DFT results

Ga2Si2O7 [P21/c], O vacancy, site 4e at 0.3 0.51 0.15; r2SCAN with HSE06 band edges (remark: further charges may be stable); transition level above valence band (+2/0) 3.27 eV; transition level below conduction band (+2/0) 2.56 eV